Simulation summary

- B2 MgAg (Pm-3m), -1.5% biaxial strain in the (001) plane: PET-OMAD-S (machine-learned potential) softest optical mode frequency at q = 0 (negative if unstable) 210.9 1/cm
- HfSnSi2O8 (I-4m2): PBEsol softest optical mode frequency at q = 0 (negative if unstable) 134.5 1/cm